Simulation summary

At the r²SCAN ΔSCF on r²SCAN+rVV10 geometries level, a C atom (in a molecule with no bond to the surface; bonded to 3 H and N; one of 4 alike) of intact adsorbed Mo(NtBu)2(NMe2)2 on (0001) face of beta-Si3N4 bearing 6.0 NH2 and 6.0 NH species per square nanometre (coverage 0.67 per nm²) (remark: not checked against measurements) shows a C 1s binding energy shift with respect to C bonded to 3 H and N in vapour-phase Mo(NtBu)2(NMe2)2 of -0.89 eV, an initial-state part of the C 1s shift (relative to C bonded to 3 H and N in gaseous Mo(NtBu)2(NMe2)2) of 0.01 eV and a final-state (screening) part of the C 1s shift (relative to C bonded to 3 H and N in gaseous Mo(NtBu)2(NMe2)2) of -0.90 eV.
According to r²SCAN ΔSCF on r²SCAN+rVV10 geometries, a C atom (bonded to H and 2 C) of intact adsorbed hexafluoroacetylacetone (enol) on In2O3(111) (bixbyite, clean surface) (coverage 0.56 per nm²) (remark: not checked against measurements) has a C 1s BE shift from C bonded to H and 2 C in Hhfac vapor of -2.40 eV, an initial-state part of the C 1s shift (relative to C bonded to H and 2 C in gaseous Hhfac) of -0.96 eV and a final-state (screening) part of the C 1s shift (relative to C bonded to H and 2 C in gaseous Hhfac) of -1.44 eV.
At the PBEsol ΔSCF on r²SCAN+rVV10 geometries level, a C atom (bonded to 3 H and C; one of 3 alike) of intact adsorbed GaEt3 on clean monoclinic HfO2(001) surface (coverage 0.95 per nm²) (remark: not checked against measurements; the surface is metastable, as it has a lower form) shows a C 1s binding energy shift relative to C bonded to 3 H and C in gas-phase GaEt3 of -0.56 eV.
According to HSE06 ΔSCF on r²SCAN+rVV10 geometries, a C atom (in C3H8O2V; bonded to H, O and 2 C) of the adsorbed product of the step O-VO(OiPr)2* → O-VHO(OiPr)* + Me2C=O (earlier: VO(OiPr)3 binds at O-H and loses OiPr as iPrOH) on α-cristobalite SiO2(101) with 4.9 single silanols per nm² (coverage 0.61 per nm²) (remark: not checked against measurements; the product may have lower forms) has a core-level C 1s binding-energy shift (relative to C bonded to H, O and 2 C in gaseous VO(OiPr)3) of 0.22 eV.